## Ir vacancy on the Si-terminated (011) surface of MnP-type IrSi, lowest-energy termination, no surface reconstruction
RPBE + transition-state theory with r²SCAN vibrations results
remark: the same calculation in r2SCAN missed its lab check on pure metals' adatoms; the perfect crystal would probably distort at 0 K; a lower path may exist; the crystal distorts easily, so it may depend on the cell; may not be converged with the cell's size
log10 of the surface mass-transport diffusivity δD in cm³/s at 100 °C (across [100], stoichiometric crystal): -61.2
log10 of the surface mass-transport diffusivity δD in cm³/s at 300 °C (across [100], stoichiometric crystal): -42.7
log10 of the surface mass-transport diffusivity δD in cm³/s at 400 °C (across [100], stoichiometric crystal): -37.6

## interstitial O<sub>2</sub> molecule in a-InGaZnO of composition In:Ga:Zn = 2:1:3, q = 0, molecular O<sub>2</sub> (S = 1), no metal–O bonds
r²SCAN results
remark: a learned potential made the glass
O-O bond length: 1.208 Å
highest harmonic wavenumber of the defect's atoms, with the host held: 1574 cm-1
mean Bader charge of that O: -0.05 e

## pristine surface of amorphous InGaZnO<sub>4</sub>, Al atom (in CH3Al; bonded to C, and to 2 O of the surface) of the adsorbed product of the step AlMe2* → AlMe* + Me* (earlier: AlMe3 monomer dissociates at its bond to Me), coverage = 0.86/nm2
HSE06 ΔSCF on r²SCAN+rVV10 geometries results
remark: not checked against measurements; one small patch, and a learned potential made the glass; the product may have lower forms
core-level Al 2p3/2 binding-energy shift (relative to Al bonded to 3 C in gaseous AlMe3): 0.24 eV

## reaction VBr<sub>2</sub>(g) → VBr(g) + Br(g)
PBE0-D3(BJ)//ωB97X-D3(BJ) results
remark: not checked against measurements
bond dissociation energy at 0 K: 4.05 eV